CrN2 (P63/mmc) | hybrid DFT (HSE06) | calculated largest eigenvalue gap in the neighborhood of the Fermi level 0.842 eV | calculated energy gap between occupied and unoccupied states 0.842 eV